Computed values

c-In₂O₃, Fᵢ defect by DD-RSH-CAM (remark: a lower state may be missing; a further charge may be stable; this method missed its lab check) -> lower limit of the stable charge states -1 e
P42/nmc Hf₀.₅Zr₀.₅O₂ containing 6.25 cation% Si and non-compensating O vacancies on 1.56% of the O sublattice, unstressed, disorder represented by a single Hf₁₅Zr₁₅Si₂O₆₃ quasirandom cell by hybrid DFT (HSE06) (remark: not checked against measurements; the tetragonal cell is distorted, and is tetragonal only on average; the cell is held, and may deform if free) -> one third of the trace of the optical dielectric tensor 4.64
Al substituting for Rh at the asymmetric 52.2° grain boundary (3 -4 0)/(2 -11 10) (Σ75) in CsCl-type RhAl, lowest arrangement found, 3.01 antisite atoms per nm² by RPBE (remark: not checked against measurements) -> mean energy change per antisite atom on segregation from a substitutional site in bulk RhAl (negative if bound) -2.13 eV
isolated neutral Na–Pd diatomic system, lowest electronic state located, positive if the negative end points away from Pd by scalar-relativistic r²SCAN -> μ(R = 1.8 Å) -3.42 D, μ(R = 2 Å) -3.75 D, μ(R = 2.2 Å) -4.20 D
SiHBr adsorbed on the Si-terminated (101̄1) surface of hexagonal MoSi₂ by r²SCAN+rVV10//rev-vdW-DF2 (remark: the same calculation in rev-vdW-DF2 missed its lab check) -> formation energy (gas-phase references: SiH₄, HBr, H₂) -1.81 eV
mono-F-terminated Si(100)-(2×1) (one F bonded to each dimer atom), etch step (*Si)2(*SiF)Si• + Cl2(g) → (*Si)2(*SiF)SiCl + Cl(g) (the dangling bond taking Cl from Cl2), surface area of 1.18 nm² per cell by r²SCAN+rVV10 (remark: not checked against measurements; other bonds change too; without the halogen atom's spin-orbit coupling) -> energy of the separated products relative to the separated reactants -1.58 eV
NiAl intermetallic [Pm3̄m], Oᵢ defect, most stable site without zero-point energy, O next to 2 Al and 2 Ni, O taken from O2 gas by DFT (r2SCAN) (remark: not checked against measurements) -> solution energy E_sol excluding zero-point energy -0.55 eV
dissociation of adsorbed PF₃ into adsorbed PF₂ and an adsorbed F atom on Si-terminated PtSi(011) (axes b < a < c) by rev-vdW-DF2 (remark: this method missed its lab check) -> Ea from the adsorbed reactant 0.72 eV, ETS relative to the gas-phase reactant 0.28 eV
IrAl intermetallic [Pm3̄m], isolated [110] wire in vacuum, 0.49 nm in diameter,, modeled as a periodic Al₃Ir₃ cell of 6 atoms by DFT (r2SCAN) (remark: magnetic here, unlike the bulk, perhaps spuriously; functionals differ widely on its moments; its moments gain little, and may vanish with more k-points) -> density of states at the Fermi level 0.356 states/(eV atom)
gaseous BH(NH2)⁺, singlet, cation of: amidohydridoboron by ωB97X-D3(BJ) -> net Hirshfeld charge on the B atom 0.60 e, Hirshfeld partial charge on the terminal hydrogen bound to the central boron 0.08 e, amido ligand charge (Hirshfeld) 0.32 e
wurtzite ZnO [P6₃mc], V_Zn–Al_Zn center, ground-state structure at each charge state q by hybrid DFT (HSE06) (remark: not checked against measurements) -> formation energy change ΔE_form at the VBM for defect charge -1 and a -1.5% hydrostatic change in cell volume -47 meV, formation energy change ΔE_form at the VBM for defect charge -1 and a +1.5% hydrostatic change in cell volume 30 meV, formation enthalpy change of the defect in charge state -1 with -2% equibiaxial strain in the (001) plane, Fermi energy at the valence-band edge -61 meV, formation enthalpy change of the defect in charge state -1 with +2% equibiaxial strain in the (001) plane, Fermi energy at the valence-band edge -24 meV, strain-induced shift in formation energy for the lowest-energy defect orientation, uniaxial stress along [100], -1% strain, q = -1, EF = E_VBM -29 meV, strain-induced shift in formation energy for the lowest-energy defect orientation, uniaxial stress along [100], +1% strain, q = -1, EF = E_VBM -27 meV
otherwise H-covered Si(001)-2×1 with rebonded SB steps, reaction Br* + H* → HBr(g) (recombinative desorption) at the two atoms of the upper terrace's last dimer (Ge-Br and Ge-H), 4.73 nm² cell by r²SCAN+rVV10 (remark: not checked against measurements) -> overall reaction energy, products separated 2.35 eV, energy of reaction to the adsorbed products (desorption not included) 2.05 eV, energy of desorption of the gaseous product 0.30 eV
nickel silicide Ni₂Si [Pnma], (011) surface, outer planes as cut: Si2/Si2/Ni2/Ni2 at depths of 0.0/0.9/1.1/1.9 Å, axes: 5.0 × 3.7 × 7.0 Å by r²SCAN+rVV10//rev-vdW-DF2 (remark: not checked against measurements) -> vacuum work function 4.96 eV [lab value: Ni2Si (Pnma): work function 4.94 eV]
gaseous RuF2Cl2⁻, quartet, anion of: dichlorodifluororuthenium by ωB97X-D3(BJ) -> zero-point vibrational energy (ZPVE) 0.169 eV, harmonic frequency of the softest vibrational mode 43 cm-1, highest harmonic vibrational frequency 628 cm-1
Al-substituted m-phase HfO₂ (P21/c) with an Al cation fraction of 6.25% and a compensating O-vacancy fraction of 1.56%, in-plane lattice fixed to the polar phase's (001) plane at -3% biaxial strain, most stable orientation of this phase, one Hf₃₀Al₂O₆₃ special quasirandom structure by r²SCAN+rVV10 -> ρ 10.184 g/cm3, effective polar phonon frequency ω_eff 362 cm-1
trigonal Te [P3121], interstitial As by DD-RSH-CAM (remark: a lower state may be missing; this method missed its lab check) -> highest stable charge state 1 e, lower limit of the stable charge states -1 e
TaSi₂ film grown by thermal ALD from sequential TaCl₅ and SiH₂Cl₂ exposures, in that order, on Si-terminated TaSi₂(101̄2), doses: 10 Pa for 2 s then 100 Pa for 10 s, with 5 s purges by a mean-field microkinetic model on rev-vdW-DF2 (worse than guessing on published processes) (remark: this model missed its lab check; some by-products' volatility is assumed; saturation is unsure, as dense layers rebuild the surface; self-limited growth; the amount may depend on the film's assumed reach) -> net Si growth per cycle at 400 °C 0.70 atoms/nm², net Ta growth per cycle at 400 °C 0.35 atoms/nm²
the gas-phase ion-pair formation e⁻ + Sn(OtBu) → Sn⁻ + OtBu⁺ (rearranged) + e⁻ by CCSD(T)//ωB97X-D3(BJ) (remark: not checked against measurements) -> thermodynamic threshold energy at 0 K 8.00 eV
bare (110) face of tungsten, reaction [C4H3N]H* + Hf(NMe2)4 → [C4H3N]Hf(NMe2)3* + HNMe2 (Hf(NMe2)4 = tetrakis(dimethylamido)hafnium) at a full inhibitor layer of pyrrole (bound by pyrrole → C4H4N* + ½ H2; 4.7 per nm²), less one molecule per cell,, supercell area 1.48 nm², p_gas = 10 Pa by transition-state theory on rev-vdW-DF2//r²SCAN+rVV10 (remark: not checked against measurements; with estimated vibrations) -> Arrhenius activation energy of the reaction from the adsorbed state at 250 °C 0.11 eV, common logarithm of the forward reaction rate coefficient (per second, from the adsorbed state) at 250 °C 7.5, log10 of the reverse rate constant in s⁻¹ at 250 °C 10.2, log10 γ (γ = reaction probability per collision) at 250 °C -3.4
SiH₃⁻ + In DEA channel of gaseous In(SiH₃) by CCSD(T)//ωB97X-D3(BJ) (remark: not checked against measurements) -> thermodynamic threshold energy at 0 K 0.65 eV
gas-phase dissociative electron attachment e⁻ + AlMe2(OH2) → AlMe2⁻ + H2O by ωB97M-V//ωB97X-D3(BJ) (remark: not checked against measurements) -> thermodynamic threshold energy at 0 K -0.43 eV
conversion of aqueous [Cd(H₂O)₇]²⁺ to [Cd(C₃H₄N₂)(OH)(H₂O)₄]⁺ with uptake of one C₃H₃N₂⁻ and loss of 2 H₂O, ligand, in any protonation state: imidazole by DLPNO-CCSD(T)/CBS//B3LYP-D4 plus ωB97M-V/SMD solvation with no outer waters (remark: the same calculation in ωB97M-V/SMD missed its lab check; the method's mean absolute error on like measurements is 9.5 log units) -> log10 of the association constant at 25 °C 12.6
a-InGaZnO (In:Ga:Zn = 5:1:6), O atom (bonded to 2 In and 1 Zn at 1.90 to 2.16 Å), quenched sample no. 2, free of defects by DFT (r2SCAN) (remark: such values missed their lab check; a learned potential made the glass) -> ¹⁷O NMR quadrupolar coupling parameter C_Q 3.26 MHz, asymmetry ηQ of the quadrupole coupling tensor 0.56
RhCl + NH₂ dissociation channel of the isolated RhCl(NH₂) molecule by CCSD(T)//ωB97X-D3(BJ) (remark: not checked against measurements; a ground state's spin is unsure) -> bond dissociation energy D_0 2.56 eV
the gas-phase reaction ZnH(tBu) → ZnH2 + Me2C=CH2 by ωB97M(2)//PBE0-D3(BJ) (remark: not checked against measurements) -> enthalpy of activation at 298 K (one step) 189.7 kJ mol⁻¹
alpha-Al₂O₃ [R3̄c], Cuᵢ defect, charge 0, spin 1/2, about C1 symmetry, nucleus: O with 4 Al at 1.84 to 2.10 Å and 1 Cu at 2.35 Å, 2.1 Å from the atom with the most spin by hybrid DFT (HSE06) (remark: this charge is never the stable one) -> ¹⁷O A-tensor eigenvalue of smallest magnitude -154 MHz, intermediate-magnitude principal value of the ¹⁷O hyperfine tensor -154 MHz, ¹⁷O HFC principal value Aii (greatest in magnitude) -196 MHz, A_iso^core(¹⁷O) 8.62 MHz
Zr [P63/mmc], interstitial N at the I2 stacking fault on (0001) by PBEsol on r²SCAN geometries (remark: not checked against measurements) -> segregation energy at the lowest-energy site in the fault (negative = bound) 0.016 eV
a-InGaZnO (In:Ga:Zn = 1:2:1), O atom (neighbours Ga at 1.88 Å (which has 4 O), Zn at 1.92 Å (4 O), Zn at 1.95 Å (4 O)), quenched sample no. 4, free of defects by r²SCAN ΔSCF (remark: not checked against measurements; a learned potential made the glass) -> core-electron binding energy shift ΔCEBE of O 1s from the O mean in the defect-free film -0.24 eV
hydroxylated (1̄11) surface of monoclinic HfO₂ with 2.3 terminal and 2.3 bridging OH groups per nm², C atom (in C6H16HfN2; bonded to 3 H and C; C-C 1.52 Å) of the adsorbed product of the step O-H* + O-Hf(NEtMe)3* → (O)2Hf(NEtMe)2* + HNEtMe (earlier: Hf(NEtMe)4 binds at O-H and loses NEtMe as HNEtMe), adsorbed at an areal density of 0.76/nm² by HSE06 ΔSCF on r²SCAN+rVV10 geometries (remark: not checked against measurements; the product may have lower forms) -> C 1s XPS chemical shift with respect to C bonded to 3 H and one C in gaseous tetrakis(ethylmethylamido)hafnium -0.12 eV
InGaZnO₄ in the amorphous phase, O atom (bonded to 3 In and 1 Zn; 2.73 Å from the defect) at an O vacancy (charge 0; the missing O was bonded to 3 In; nearest metals In at 1.7 Å, In at 1.8 Å, In at 2.1 Å, Zn at 3.1 Å and In at 3.2 Å) by HSE06 on r²SCAN geometries (remark: such values missed their lab check; a learned potential made the glass) -> ¹⁷O NMR quadrupolar coupling parameter C_Q -2.28 MHz
isolated neutral Mn–Co diatomic system, lowest electronic state found, classical scattering, repulsive part of the potential, vs. center-of-mass energy by scalar-relativistic r²SCAN (remark: not checked against measurements) -> elastic momentum-transfer cross section Qm at 100 eV 2.94 Å², elastic momentum-transfer cross section Qm at 300 eV 1.85 Å², elastic momentum-transfer cross section Qm at 1000 eV 1.02 Å², elastic momentum-transfer cross section Qm at 3000 eV 0.541 Å²
pristine W(110) compared to a-SiO₂ with a surface OH density of 4.1 per nm², initial uptake of bis(cyclopentadienyl)dimethylhafnium after the inhibitor (dimethylamino)trimethylsilane (100 Pa; a full layer wherever it stays), precursor gas at 10 Pa by transition-state theory on r²SCAN+rVV10 (no better than guessing on published processes) (remark: this method missed its lab check on sticking probabilities; first steps on ideal surfaces, not a film's selectivity; one patch of a glass that a learned potential made; the slab has a lower form; this approach missed its lab check on selectivity; uptake on SiO2 is rough; uptake on W(110) is rough) -> log10 of the W(110)/SiO₂ uptake rate ratio at 150 °C 7.4, log10 of the W(110)/SiO₂ uptake rate ratio at 250 °C 5.5